La-Co-Ga compound LaCoGa6 (P4/mmm, #123), germanium substitutional on gallium (GeGa) (next to 2 Co and 3 Ga), 1 in every 24 substituted / DFT-PBEsol / electronic density of states near the Fermi level (within about 0.4 eV): 0.397 states/eV per atom